Relaxed structures from a DFT study of these cases:
- an As dangling bond (backed by two Ga) with Se in place of the As near the interface of Al2O3 on As-terminated GaAs(001)
- an As dangling bond (backed by two Ga) near the interface of Al2O3 on As-terminated GaAs(001)

They can include metastable forms and reference structures, such as a clean host or a free molecule. Learned potentials proposed many of the starting structures, and made any amorphous part.

A periodic cell (Al56As55Ga48H3O78Se), relaxed in r2SCAN:
241
Lattice="11.3358 0 0 0 11.3358 0 -0.0883 -0.3394 31.3893" pbc="T T T"
As 9.628 3.468 0.054
As 3.634 3.523 0.275
As 1.124 6.529 0.272
As 7.54 7.308 0.313
As 0.874 0.406 0.38
H 0.059 5.474 0.523
As 10.329 10.027 0.558
As 4.86 10.156 0.741
As 6.571 0.591 0.916
Ga 8.582 5.286 1.405
Ga 11.168 2.528 1.634
Ga 2.712 5.276 1.698
Ga 5.387 2.681 1.756
Ga 0.044 8.073 1.815
Ga 5.903 8.184 1.885
Ga 2.761 11.026 1.888
Ga 8.582 10.947 2.084
As 7.079 3.978 3.006
As 4.243 6.746 3.054
As 9.847 6.685 3.124
As 1.324 3.859 3.162
As 4.132 1.172 3.286
As 9.945 1.168 3.301
As 1.449 9.491 3.251
As 7.152 9.545 3.457
Ga 5.659 5.337 4.503
Ga 8.419 2.583 4.582
Ga 11.279 5.306 4.567
Ga 2.877 8.082 4.623
Ga 0.015 10.978 4.639
Ga 2.723 2.553 4.689
Ga 8.56 8.051 4.722
Ga 5.614 11.049 4.668
As 7.059 1.132 6.031
As 9.861 3.938 6.035
As 4.237 3.962 6.002
As 1.403 6.696 6.005
As 7.038 6.692 6.049
As 4.223 9.573 6.04
As 1.384 1.065 6.083
As 9.955 9.55 6.059
Ga 5.633 2.54 7.441
Ga 5.656 8.169 7.446
Ga 8.496 11.001 7.418
Ga 11.277 2.494 7.45
Ga 2.82 5.334 7.457
Ga 8.463 5.318 7.486
Ga 0.034 8.134 7.459
Ga 2.817 10.989 7.486
As 7.085 9.59 8.844
As 4.244 1.102 8.863
As 9.885 1.07 8.87
As 1.386 3.906 8.853
As 7.047 3.914 8.896
As 9.909 6.745 8.864
As 4.227 6.771 8.867
As 1.413 9.555 8.893
Ga 2.81 2.508 10.283
Ga 8.468 2.482 10.291
Ga 11.304 5.31 10.288
Ga 5.646 5.373 10.287
Ga 2.835 8.167 10.328
Ga 8.495 8.169 10.275
Ga 5.691 11.033 10.265
Ga 11.303 10.967 10.279
As 1.397 1.052 11.66
As 7.09 1.081 11.743
As 9.857 3.911 11.703
As 4.231 3.962 11.682
As 1.393 6.72 11.703
As 7.088 6.763 11.712
As 4.295 9.618 11.679
As 9.876 9.573 11.721
Ga 11.262 2.428 13.047
Ga 5.688 2.591 13.085
Ga 11.279 8.106 13.104
Ga 5.726 8.242 13.114
Ga 2.878 11.034 13.081
Ga 2.808 5.329 13.152
Ga 8.45 5.321 13.176
Ga 8.495 10.986 13.198
As 1.354 3.795 14.433
As 1.412 9.575 14.382
As 4.246 1.236 14.461
As 4.288 6.845 14.49
As 9.91 1.081 14.584
As 9.869 6.72 14.586
As 7.019 3.937 14.652
As 7.068 9.606 14.675
Ga 5.646 -0.114 15.907
Ga 11.204 5.084 15.872
Ga 2.802 8.237 15.874
Ga 0.11 10.996 15.89
Ga 2.792 2.538 15.995
Ga 5.472 5.348 16.026
Ga 8.503 2.501 16.055
Ga 8.582 8.228 16.111
As 1.883 6.138 16.979
As 3.719 10.237 17.148
As 10.542 9.179 17.156
As 1.858 0.639 17.388
As 3.667 4.407 17.433
Se 6.964 1.186 17.482
As 10.116 3.618 17.479
As 7.054 6.717 17.501
H 1.396 6.397 18.389
Al 8.691 5.227 18.583
Al 10.078 9.818 19.372
Al 4.266 10.259 19.496
O 9.708 6.13 19.704
Al 6.4 7.403 19.728
O 5.071 8.729 20.027
O 8.459 10.181 19.967
O 5.371 0.275 20.086
O 8.184 4.328 20.138
O 10.91 8.315 20.094
O 2.246 7.498 20.242
O 2.605 10.319 20.182
Al 7.299 0.081 20.338
O 2.741 1.991 20.254
Al 1.491 0.573 20.385
O 5.469 3.248 20.406
Al 1.209 9.079 20.403
O 0.085 10.652 20.387
O 8.242 1.584 20.543
O 5.139 6.257 20.467
Al 4.46 1.78 20.551
O 0.264 1.964 20.587
O 0.344 4.636 20.612
Al 3.948 7.549 20.721
Al 7.234 3.055 20.779
O 2.832 4.695 20.806
Al 1.531 5.924 20.777
O 7.733 7.776 20.823
Al 1.534 3.272 20.924
Al 9.874 4.759 20.918
Al 9.588 7.424 20.95
Al 4.585 4.692 21.123
Al 9.988 1.653 21.261
Al 7.848 9.159 21.99
O 9.691 3.257 22.051
O 7.245 10.86 22.12
O 9.715 6.043 22.186
O 9.585 8.906 22.201
O 1.091 9.082 22.186
O 1.775 0.621 22.267
O 4.41 1.674 22.326
Al 10.935 10.118 22.379
O 10.147 0.4 22.481
O 1.305 6.37 22.505
O 3.759 7.7 22.459
O 7.005 2.888 22.567
O 4.839 4.507 22.845
O 1.476 3.44 22.875
Al 3.402 0.377 23.006
Al 2.06 7.904 23.026
O 4.159 10.234 22.96
O 6.655 8.491 23.227
Al 4.911 8.785 23.309
Al 5.441 2.606 23.424
Al 8.562 3.049 23.398
Al 1.344 1.793 23.556
Al 1.298 5.052 23.691
Al 7.517 0.213 23.757
Al 9.522 5.919 23.91
O 8.638 1.537 24.221
O 11.208 10.335 24.189
O 6.014 0.92 24.355
O 8.479 4.488 24.365
Al 10.051 0.404 24.53
O 2.741 1.12 24.487
O 8.738 7.375 24.475
O -0.033 1.797 24.602
Al 4.587 5.037 24.584
O 11.091 5.355 24.648
O 2.75 5.594 24.58
O 8.651 10.399 24.566
O 2.045 8.461 24.687
O 4.951 3.302 24.942
Al 6.708 7.641 24.874
O 6.273 5.908 25.034
O 4.899 8.213 24.976
Al 9.104 8.873 25.353
Al 0.768 9.511 25.401
Al 7.493 4.862 25.839
Al 3.459 9 25.835
O 4.25 10.585 25.948
Al 5.612 0.356 25.993
Al 2.857 0.538 26.177
O 7.558 8.508 26.285
O 10.718 8.742 26.295
Al -0.017 1.979 26.382
Al 2.723 6.023 26.373
O 1.916 10.33 26.395
O 10.306 0.507 26.498
O 4.135 5.02 26.479
Al 10.818 5.106 26.482
O 8.982 5.6 26.608
Al 4.724 3.37 26.722
O 4.457 1.505 26.833
O 1.707 1.859 26.815
O 6.989 0.052 26.928
O 10.614 3.454 26.962
O 6.547 3.811 26.964
O 1.13 5.603 26.963
O 3.154 7.667 26.982
Al 7.706 8.386 28.012
Al 11.111 8.671 28.116
Al 10.329 0.306 28.271
O 3.754 3.139 28.422
Al 8.828 5.637 28.39
O 7.416 6.718 28.498
Al 6.939 0.122 28.647
Al 1.725 2.35 28.564
O 9.402 8.59 28.629
Al 4.44 1.381 28.745
O 11.203 1.76 28.729
Al 6.808 3.554 28.739
O 10.545 5.499 28.669
O 1.034 7.608 28.691
O 0.194 10.33 28.661
Al 2.956 7.693 28.774
O 8.479 4.002 28.877
Al 1.042 5.727 28.905
O 5.136 -0.257 28.986
O 6.231 1.913 28.994
O 8.803 0.002 29.11
O 2.659 0.877 29.065
Al 10.542 3.522 29.077
O 1.063 3.884 29.145
O 2.907 5.883 29.079
O 7.105 9.527 29.236
O 4.84 7.776 29.299
O 5.66 4.844 29.398
O 2.939 9.416 29.382
Al 3.901 4.475 29.634
Al 1.747 10.734 29.561
Al 4.756 9.535 29.743
Al 6.101 6.553 29.752
Al 8.8 9.723 29.968
H 6.859 0.411 30.847

A periodic cell (Al56As55Ga48H3O78Se), relaxed in r2SCAN:
241
Lattice="11.3358 0 0 0 11.3358 0 -0.0883 -0.3394 31.3893" pbc="T T T"
As 9.626 3.476 0.052
As 3.634 3.533 0.273
As 1.121 6.538 0.268
As 7.537 7.314 0.314
As 0.869 0.408 0.378
H 0.056 5.482 0.51
As 10.323 10.03 0.559
As 4.853 10.162 0.738
As 6.563 0.597 0.917
Ga 8.577 5.292 1.405
Ga 11.161 2.533 1.633
Ga 2.704 5.283 1.696
Ga 5.379 2.687 1.759
Ga 0.037 8.077 1.815
Ga 5.895 8.189 1.882
Ga 2.753 11.03 1.89
Ga 8.573 10.953 2.083
As 7.07 3.986 3.007
As 9.839 6.692 3.126
As 4.233 6.754 3.053
As 1.315 3.866 3.16
As 4.122 1.178 3.287
As 9.934 1.175 3.299
As 1.438 9.497 3.254
As 7.141 9.552 3.455
Ga 5.648 5.345 4.503
Ga 8.409 2.59 4.583
Ga 11.27 5.311 4.568
Ga 2.866 8.088 4.624
Ga 0.001 10.987 4.64
Ga 2.711 2.559 4.69
Ga 8.547 8.06 4.723
Ga 5.603 11.054 4.669
As 7.045 1.141 6.032
As 9.849 3.945 6.036
As 4.223 3.971 6.002
As 1.39 6.703 6.007
As 4.209 9.581 6.042
As 1.369 1.074 6.085
As 7.024 6.701 6.05
As 9.933 9.566 6.061
Ga 5.617 2.549 7.442
Ga 8.474 11.015 7.43
Ga 11.261 2.501 7.455
Ga 2.806 5.34 7.462
Ga 8.448 5.326 7.486
Ga 0.014 8.146 7.45
Ga 5.64 8.177 7.451
Ga 2.801 10.996 7.486
As 4.227 1.111 8.863
As 9.864 1.086 8.881
As 1.37 3.912 8.858
As 7.029 3.925 8.897
As 4.212 6.78 8.873
As 9.891 6.762 8.857
As 1.389 9.564 8.886
As 7.06 9.601 8.855
Ga 2.793 2.509 10.288
Ga 8.447 2.505 10.305
Ga 11.287 5.331 10.278
Ga 5.635 5.383 10.294
Ga 2.803 8.173 10.321
Ga 8.479 8.18 10.277
Ga 5.66 11.043 10.279
Ga 11.282 10.972 10.28
As 1.366 1.059 11.663
As 7.074 1.087 11.745
As 4.211 3.971 11.682
As 9.83 3.966 11.703
As 1.371 6.727 11.709
As 7.068 6.786 11.721
As 4.231 9.633 11.681
As 9.859 9.578 11.728
Ga 11.229 2.465 13.015
Ga 5.669 2.597 13.079
Ga 11.252 8.105 13.113
Ga 5.677 8.267 13.094
Ga 2.811 11.028 13.114
Ga 2.789 5.334 13.157
Ga 8.437 5.371 13.211
Ga 8.482 10.997 13.208
As 4.219 1.227 14.442
As 1.341 3.79 14.427
As 9.935 1.099 14.548
As 4.285 6.836 14.493
As 1.376 9.519 14.452
As 7.02 3.939 14.635
As 7.029 9.594 14.645
As 9.887 6.753 14.661
Ga 5.638 -0.1 15.886
Ga 11.207 5.053 15.896
Ga 2.829 8.205 15.909
Ga 0.11 10.982 15.918
Ga 2.787 2.522 15.983
Ga 8.484 2.475 16.036
Ga 5.481 5.327 16.015
Ga 8.541 8.254 16.138
As 1.906 6.086 17.001
As 3.721 10.239 17.149
As 9.583 10.165 17.163
As 1.855 0.633 17.399
As 3.696 4.362 17.429
Se 6.796 1.344 17.455
As 10.101 3.578 17.476
As 7.054 6.694 17.502
H 1.417 6.314 18.418
Al 8.697 5.199 18.579
Al 10.033 9.822 19.419
Al 4.266 10.243 19.496
O 9.745 6.092 19.684
Al 6.411 7.375 19.727
O 10.906 8.311 19.968
O 5.082 8.715 20.023
O 5.367 0.259 20.107
O 8.195 4.316 20.143
O 8.391 10.111 20.137
O 2.248 7.478 20.233
O 2.594 10.295 20.171
O 2.746 1.966 20.258
Al 7.261 0.08 20.419
Al 1.492 0.552 20.391
O 5.48 3.235 20.413
Al 1.202 9.057 20.39
O 0.07 10.634 20.414
O 8.242 1.562 20.541
O 5.14 6.24 20.456
Al 4.464 1.774 20.558
O 0.27 1.942 20.594
O 0.364 4.609 20.611
Al 3.954 7.535 20.708
Al 7.245 3.044 20.785
O 2.85 4.666 20.802
Al 1.553 5.894 20.772
O 7.76 7.713 20.807
Al 1.546 3.248 20.929
Al 9.895 4.733 20.91
Al 9.61 7.394 20.918
Al 4.6 4.679 21.127
Al 9.993 1.634 21.266
Al 7.886 9.185 21.897
O 9.698 3.238 22.05
O 9.75 6.026 22.168
O 9.624 8.878 22.161
O 1.082 9.039 22.168
O 7.221 10.875 22.18
O 1.783 0.6 22.272
O 4.417 1.67 22.333
O 3.774 7.693 22.445
Al 10.951 10.11 22.382
O 10.145 0.385 22.489
O 1.33 6.348 22.497
O 7.017 2.875 22.573
O 4.856 4.504 22.847
O 1.491 3.423 22.877
O 4.167 10.224 22.946
Al 3.414 0.367 23.012
Al 2.079 7.888 23.017
O 6.687 8.483 23.177
Al 4.946 8.782 23.275
Al 5.453 2.594 23.434
Al 8.574 3.036 23.404
Al 1.356 1.778 23.56
Al 1.316 5.038 23.691
Al 7.525 0.204 23.802
Al 9.543 5.911 23.892
O 8.651 1.532 24.242
O 11.23 10.327 24.184
O 6.019 0.926 24.376
O 8.497 4.484 24.357
Al 10.066 0.394 24.537
O 2.752 1.109 24.49
O 8.761 7.367 24.458
O -0.022 1.789 24.603
Al 4.606 5.037 24.582
O 11.108 5.348 24.642
O 2.765 5.589 24.579
O 8.679 10.393 24.582
O 2.068 8.462 24.673
Al 6.743 7.637 24.83
O 4.954 3.3 24.943
O 4.932 8.216 24.946
O 6.291 5.906 25.019
Al 9.125 8.858 25.349
Al 0.789 9.502 25.397
Al 7.508 4.864 25.831
Al 3.492 8.986 25.812
Al 5.612 0.353 26.006
O 4.257 10.578 25.951
Al 2.861 0.531 26.182
O 7.576 8.495 26.268
O 10.738 8.73 26.288
Al -0.007 1.977 26.384
Al 2.738 6.018 26.371
O 1.919 10.33 26.398
O 10.319 0.503 26.501
O 4.154 5.024 26.48
Al 10.83 5.106 26.478
O 8.995 5.602 26.601
Al 4.734 3.37 26.722
O 4.461 1.502 26.839
O 1.716 1.859 26.818
O 6.997 0.043 26.927
O 10.623 3.454 26.958
O 6.561 3.811 26.957
O 1.144 5.6 26.958
O 3.174 7.665 26.969
Al 7.714 8.387 27.997
Al 11.123 8.673 28.109
Al 10.338 0.306 28.274
O 3.763 3.142 28.422
Al 8.839 5.641 28.381
O 7.427 6.721 28.494
Al 6.949 0.121 28.646
Al 1.732 2.352 28.566
O 9.411 8.593 28.617
Al 4.448 1.384 28.748
O 11.21 1.763 28.73
Al 6.821 3.556 28.733
O 10.556 5.504 28.659
O 1.048 7.609 28.679
O 0.201 10.33 28.663
Al 2.968 7.696 28.763
O 8.492 4.005 28.87
Al 1.053 5.729 28.899
O 5.145 -0.254 28.987
O 6.241 1.916 28.989
O 8.81 0.004 29.11
O 2.666 0.879 29.07
Al 10.548 3.526 29.073
O 1.07 3.887 29.143
O 2.917 5.886 29.073
O 7.113 9.526 29.226
O 4.848 7.78 29.292
O 5.671 4.846 29.392
O 2.946 9.418 29.376
Al 3.912 4.48 29.632
Al 1.754 10.735 29.562
Al 6.111 6.557 29.745
Al 4.761 9.537 29.741
Al 8.806 9.719 29.961
H 6.854 0.421 30.85

A periodic cell (Al56As55Ga48H3O78Se, charge +1, net moment 1 μB), relaxed in r2SCAN:
241
Lattice="11.3358 0 0 0 11.3358 0 -0.0883 -0.3394 31.3893" pbc="T T T"
As 9.62 3.468 0.052
As 3.629 3.521 0.277
As 1.113 6.526 0.273
As 7.54 7.315 0.315
As 0.869 0.408 0.383
H 0.048 5.473 0.527
As 10.326 10.028 0.562
As 4.854 10.16 0.742
As 6.565 0.593 0.921
Ga 8.578 5.288 1.401
Ga 11.162 2.527 1.628
Ga 2.704 5.276 1.694
Ga 5.381 2.681 1.759
Ga 0.038 8.075 1.813
Ga 5.897 8.187 1.881
Ga 2.756 11.027 1.889
Ga 8.576 10.948 2.084
As 7.073 3.981 3.005
As 4.235 6.747 3.049
As 9.841 6.687 3.124
As 1.315 3.859 3.158
As 4.124 1.174 3.288
As 9.937 1.17 3.298
As 1.441 9.492 3.252
As 7.143 9.546 3.455
Ga 5.649 5.338 4.495
Ga 8.412 2.584 4.575
Ga 11.271 5.305 4.56
Ga 2.869 8.081 4.616
Ga 0.004 10.981 4.632
Ga 2.712 2.554 4.683
Ga 8.549 8.052 4.716
Ga 5.605 11.048 4.663
As 7.051 1.132 6.026
As 9.853 3.938 6.031
As 4.226 3.963 5.998
As 1.394 6.695 6.001
As 7.026 6.693 6.045
As 4.213 9.573 6.037
As 1.372 1.067 6.08
As 9.939 9.556 6.055
Ga 5.622 2.538 7.426
Ga 11.266 2.495 7.442
Ga 0.02 8.136 7.438
Ga 5.643 8.168 7.438
Ga 8.481 11.004 7.416
Ga 2.81 5.333 7.451
Ga 8.452 5.317 7.472
Ga 2.806 10.989 7.472
As 9.897 6.749 8.849
As 7.066 9.589 8.845
As 4.234 1.102 8.852
As 9.873 1.076 8.871
As 1.375 3.904 8.852
As 7.034 3.912 8.885
As 4.216 6.77 8.866
As 1.396 9.555 8.877
Ga 2.804 2.503 10.269
Ga 8.454 2.492 10.282
Ga 11.291 5.319 10.267
Ga 5.637 5.365 10.272
Ga 2.808 8.166 10.307
Ga 8.482 8.164 10.257
Ga 5.668 11.032 10.258
Ga 11.295 10.967 10.261
As 1.391 1.044 11.651
As 7.077 1.08 11.731
As 9.838 3.94 11.696
As 4.218 3.961 11.676
As 1.377 6.719 11.7
As 7.079 6.755 11.703
As 4.249 9.62 11.671
As 9.865 9.569 11.705
Ga 11.262 2.453 12.992
Ga 5.678 2.587 13.066
Ga 2.794 5.328 13.14
Ga 11.252 8.104 13.085
Ga 5.682 8.224 13.06
Ga 2.848 11.029 13.099
Ga 8.434 5.332 13.193
Ga 8.486 10.98 13.167
As 1.342 3.793 14.417
As 1.391 9.518 14.419
As 9.915 1.105 14.516
As 4.24 1.232 14.455
As 4.283 6.831 14.484
As 7.01 3.922 14.648
As 9.888 6.73 14.625
As 7.014 9.591 14.602
Ga 0.177 11.088 15.817
Ga 5.643 -0.131 15.884
Ga 11.209 5.052 15.89
Ga 2.835 8.213 15.897
Ga 2.79 2.54 15.97
Ga 8.514 2.489 16.026
Ga 5.46 5.322 16.012
Ga 8.432 8.161 16.042
As 1.897 6.103 16.989
As 9.922 9.783 17.095
As 3.72 10.241 17.154
As 1.863 0.651 17.387
Se 7.057 1.077 17.435
As 3.67 4.38 17.434
As 10.112 3.585 17.481
As 7.032 6.675 17.515
H 1.413 6.346 18.403
Al 8.7 5.201 18.592
Al 10.031 9.858 19.465
Al 4.259 10.265 19.512
O 9.736 6.11 19.692
Al 6.391 7.4 19.738
O 10.893 8.336 19.966
O 5.065 8.73 20.024
O 5.368 0.285 20.1
O 8.192 4.327 20.15
O 8.396 10.161 20.062
O 2.232 7.489 20.238
O 2.584 10.315 20.175
O 2.738 1.975 20.267
Al 7.262 0.094 20.425
Al 1.488 0.57 20.434
O 5.475 3.251 20.417
Al 1.196 9.073 20.399
O 0.072 10.659 20.399
O 5.13 6.259 20.464
O 8.233 1.583 20.557
Al 4.457 1.79 20.578
O 0.263 1.958 20.61
O 0.354 4.625 20.622
Al 3.938 7.551 20.72
Al 7.239 3.064 20.808
O 2.844 4.679 20.814
Al 1.547 5.905 20.795
O 7.746 7.753 20.806
Al 1.538 3.263 20.95
Al 9.887 4.753 20.933
Al 9.597 7.414 20.922
Al 4.594 4.696 21.145
Al 9.986 1.655 21.289
Al 7.861 9.171 21.956
O 9.688 3.259 22.067
O 9.61 8.904 22.148
O 9.732 6.053 22.178
O 1.064 9.053 22.174
O 7.232 10.869 22.175
O 1.778 0.611 22.294
O 4.409 1.687 22.346
Al 10.94 10.121 22.417
O 10.142 0.394 22.493
O 1.315 6.361 22.513
O 3.753 7.709 22.454
O 7.01 2.89 22.589
O 1.482 3.435 22.891
O 4.851 4.521 22.86
O 4.178 10.243 22.915
Al 3.415 0.379 23.032
Al 2.059 7.901 23.036
O 6.663 8.483 23.199
Al 4.921 8.793 23.295
Al 8.566 3.051 23.426
Al 5.448 2.604 23.452
Al 1.35 1.791 23.587
Al 1.305 5.051 23.713
Al 7.521 0.211 23.806
Al 9.531 5.928 23.91
O 8.645 1.538 24.247
O 11.22 10.338 24.206
O 6.013 0.932 24.377
O 8.484 4.502 24.37
O 2.749 1.119 24.505
O 8.752 7.39 24.463
Al 10.057 0.405 24.572
O -0.03 1.797 24.625
Al 4.595 5.048 24.601
O 2.756 5.604 24.592
O 8.668 10.395 24.584
O 11.095 5.362 24.654
O 2.054 8.482 24.685
Al 6.718 7.648 24.86
O 4.942 3.309 24.956
O 6.279 5.917 25.037
O 4.91 8.228 24.963
Al 9.111 8.867 25.376
Al 0.777 9.514 25.425
Al 3.472 9.002 25.838
Al 7.497 4.876 25.85
O 4.251 10.59 25.943
Al 5.609 0.362 26.015
Al 2.859 0.543 26.2
O 7.559 8.504 26.285
O 10.725 8.74 26.308
Al -0.017 1.983 26.414
Al 2.73 6.026 26.391
O 1.921 10.336 26.416
O 10.308 0.503 26.511
O 4.145 5.031 26.491
Al 10.819 5.119 26.496
O 8.984 5.619 26.612
Al 4.725 3.377 26.737
O 4.457 1.508 26.849
O 1.713 1.871 26.824
O 6.995 0.051 26.932
O 10.606 3.464 26.965
O 6.551 3.817 26.969
O 1.135 5.607 26.969
O 3.161 7.674 26.984
Al 7.699 8.389 28.015
Al 11.11 8.671 28.133
Al 10.328 0.304 28.286
O 3.751 3.145 28.431
Al 8.829 5.65 28.395
O 7.411 6.721 28.5
Al 1.734 2.361 28.574
O 9.396 8.592 28.632
Al 6.941 0.128 28.652
O 11.203 1.766 28.716
Al 6.814 3.56 28.745
O 10.547 5.512 28.664
O 1.039 7.612 28.698
O 0.193 10.331 28.673
Al 4.442 1.389 28.761
Al 2.96 7.699 28.779
O 8.484 4.012 28.878
Al 1.044 5.732 28.916
O 5.138 -0.25 28.988
O 6.235 1.919 28.998
O 8.8 0.002 29.121
O 2.66 0.881 29.072
Al 10.537 3.529 29.076
O 2.91 5.887 29.082
O 1.059 3.889 29.151
O 7.097 9.529 29.239
O 4.841 7.78 29.302
O 5.662 4.846 29.405
O 2.943 9.422 29.385
Al 3.903 4.481 29.644
Al 1.75 10.737 29.566
Al 4.762 9.539 29.745
Al 6.101 6.557 29.756
Al 8.791 9.719 29.977
H 6.851 0.42 30.853

A periodic cell (Al56As55Ga48H3O78Se, charge +2), relaxed in r2SCAN:
241
Lattice="11.3358 0 0 0 11.3358 0 -0.0883 -0.3394 31.3893" pbc="T T T"
As 10.121 4.008 0.199
As 3.595 3.537 0.278
As 1.161 6.577 0.279
As 7.507 7.34 0.337
As 0.853 0.408 0.386
H 11.285 5.26 0.367
As 10.307 10.028 0.569
As 4.825 10.161 0.742
As 6.531 0.586 0.928
Ga 8.492 5.411 1.556
Ga 11.265 2.489 1.717
Ga 2.695 5.299 1.7
Ga 5.335 2.676 1.754
Ga 0.037 8.069 1.81
Ga 5.862 8.206 1.902
Ga 2.74 11.031 1.904
Ga 8.548 10.937 2.086
As 7.039 3.967 3.015
As 4.215 6.763 3.069
As 1.347 3.883 3.213
As 9.849 6.73 3.187
As 4.109 1.177 3.305
As 9.897 1.186 3.29
As 1.425 9.497 3.261
As 7.123 9.555 3.473
Ga 5.635 5.362 4.514
Ga 8.4 2.604 4.603
Ga 11.267 5.311 4.603
Ga 2.854 8.096 4.639
Ga -0.005 11 4.633
Ga 2.73 2.562 4.728
Ga 5.595 11.061 4.683
Ga 8.537 8.092 4.762
As 7.043 1.145 6.039
As 4.236 3.98 6.021
As 1.389 6.71 6.02
As 4.202 9.585 6.049
As 1.36 1.079 6.088
As 9.842 3.947 6.052
As 7.02 6.706 6.058
As 9.934 9.593 6.075
Ga 8.471 11.027 7.444
Ga 11.258 2.503 7.464
Ga 5.622 2.552 7.453
Ga 2.805 5.347 7.473
Ga 8.441 5.332 7.495
Ga 0.01 8.156 7.455
Ga 5.631 8.18 7.456
Ga 2.792 11 7.488
As 4.226 1.111 8.857
As 9.867 1.091 8.89
As 1.37 3.914 8.86
As 7.031 3.925 8.901
As 4.21 6.782 8.878
As 9.889 6.765 8.857
As 1.388 9.566 8.888
As 7.056 9.601 8.854
Ga 2.798 2.513 10.282
Ga 8.449 2.508 10.306
Ga 11.285 5.336 10.277
Ga 5.63 5.377 10.29
Ga 2.8 8.178 10.321
Ga 8.472 8.177 10.271
Ga 5.655 11.043 10.273
Ga 11.287 10.977 10.278
As 1.386 1.054 11.654
As 7.069 1.089 11.736
As 4.212 3.969 11.681
As 9.835 3.96 11.704
As 1.374 6.728 11.706
As 7.072 6.767 11.709
As 4.236 9.63 11.677
As 9.858 9.577 11.711
Ga 11.257 2.465 12.996
Ga 5.672 2.596 13.076
Ga 11.244 8.113 13.096
Ga 5.673 8.237 13.068
Ga 2.832 11.036 13.113
Ga 2.79 5.336 13.152
Ga 8.43 5.353 13.208
Ga 8.478 10.99 13.179
As 1.342 3.797 14.418
As 1.38 9.52 14.426
As 9.923 1.108 14.508
As 4.229 1.24 14.453
As 4.278 6.838 14.485
As 7.007 3.933 14.646
As 9.887 6.746 14.635
As 7.011 9.591 14.6
Ga 5.637 -0.129 15.872
Ga 11.207 5.059 15.889
Ga 2.827 8.216 15.901
Ga 0.15 11.065 15.85
Ga 2.784 2.543 15.98
Ga 8.518 2.491 16.012
Ga 5.462 5.334 16.016
Ga 8.457 8.204 16.074
As 1.895 6.104 16.989
As 9.813 9.907 17.111
As 3.717 10.244 17.145
As 1.857 0.65 17.388
Se 7.037 1.101 17.414
As 3.672 4.386 17.434
As 10.117 3.579 17.469
As 7.041 6.683 17.501
H 1.402 6.346 18.4
Al 8.702 5.197 18.573
Al 10.028 9.844 19.45
Al 4.264 10.25 19.498
O 9.743 6.098 19.672
Al 6.4 7.385 19.728
O 10.898 8.325 19.959
O 5.073 8.719 20.016
O 5.373 0.27 20.09
O 8.197 4.314 20.129
O 8.391 10.131 20.096
O 2.241 7.481 20.226
O 2.588 10.304 20.162
O 2.744 1.964 20.254
Al 7.26 0.081 20.429
Al 1.492 0.557 20.414
O 5.48 3.236 20.402
Al 1.2 9.061 20.385
O 0.068 10.647 20.404
O 8.238 1.565 20.54
O 5.138 6.244 20.453
Al 4.462 1.776 20.563
O 0.269 1.945 20.597
O 0.361 4.613 20.604
Al 3.946 7.537 20.707
Al 7.245 3.05 20.786
O 2.848 4.67 20.798
Al 1.551 5.897 20.773
O 7.755 7.728 20.797
Al 1.545 3.253 20.925
Al 9.894 4.737 20.905
Al 9.604 7.399 20.905
Al 4.598 4.681 21.125
Al 9.991 1.639 21.27
Al 7.875 9.17 21.92
O 9.694 3.244 22.047
O 9.618 8.886 22.148
O 9.741 6.035 22.155
O 1.076 9.044 22.163
O 7.226 10.863 22.178
O 1.786 0.598 22.279
O 4.416 1.67 22.334
O 3.768 7.693 22.444
Al 10.948 10.108 22.392
O 10.145 0.385 22.489
O 1.324 6.353 22.494
O 7.015 2.878 22.57
O 4.851 4.497 22.845
O 1.491 3.425 22.872
O 4.17 10.224 22.936
Al 3.419 0.367 23.02
Al 2.072 7.893 23.017
O 6.679 8.475 23.185
Al 4.937 8.779 23.279
Al 5.452 2.6 23.431
Al 8.571 3.037 23.401
Al 1.358 1.783 23.559
Al 1.317 5.04 23.682
Al 7.521 0.202 23.802
Al 9.534 5.916 23.876
O 8.647 1.532 24.239
O 11.224 10.325 24.19
O 6.014 0.922 24.372
O 8.494 4.489 24.352
Al 10.06 0.393 24.531
O 2.752 1.115 24.495
O 8.76 7.368 24.463
O -0.024 1.791 24.598
Al 4.603 5.035 24.579
O 11.099 5.348 24.627
O 2.765 5.589 24.574
O 8.673 10.389 24.583
O 2.064 8.462 24.676
Al 6.731 7.637 24.842
O 4.976 3.305 24.949
O 6.282 5.906 25.021
O 4.925 8.218 24.953
Al 9.12 8.857 25.357
Al 0.785 9.5 25.402
Al 7.499 4.862 25.82
Al 3.486 8.985 25.82
Al 5.611 0.351 26.003
O 4.251 10.579 25.952
Al 2.858 0.525 26.183
O 7.574 8.483 26.282
O 10.734 8.73 26.296
Al -0.004 1.972 26.37
Al 10.823 5.117 26.445
Al 2.736 6.023 26.361
O 1.914 10.327 26.406
O 10.314 0.511 26.506
O 4.144 5.016 26.484
O 8.984 5.581 26.61
Al 4.736 3.369 26.722
O 4.464 1.503 26.844
O 1.709 1.849 26.828
O 6.995 0.042 26.927
O 1.133 5.61 26.942
O 10.632 3.459 26.953
O 6.569 3.817 26.971
O 3.169 7.664 26.977
Al 7.717 8.372 28.009
Al 11.121 8.675 28.112
Al 10.33 0.311 28.275
O 3.758 3.133 28.433
Al 8.833 5.615 28.388
O 7.436 6.705 28.524
Al 6.944 0.11 28.643
Al 1.751 2.355 28.568
O 9.412 8.595 28.628
Al 4.451 1.378 28.748
Al 6.83 3.544 28.733
O 10.552 5.497 28.654
O 1.04 7.603 28.688
O 0.193 10.335 28.673
O 11.181 1.775 28.751
Al 2.961 7.69 28.773
Al 10.558 3.535 28.945
O 8.524 3.957 28.91
Al 1.052 5.727 28.867
O 5.144 -0.26 28.991
O 6.247 1.909 29.004
O 8.804 0.018 29.128
O 2.665 0.878 29.083
O 1.067 3.89 29.114
O 2.91 5.878 29.077
O 7.116 9.52 29.232
O 4.846 7.772 29.303
O 5.679 4.831 29.412
O 2.941 9.415 29.381
Al 3.91 4.475 29.635
Al 1.752 10.734 29.556
Al 4.754 9.531 29.74
Al 6.103 6.547 29.758
Al 8.807 9.724 29.959
H 6.82 0.402 30.858
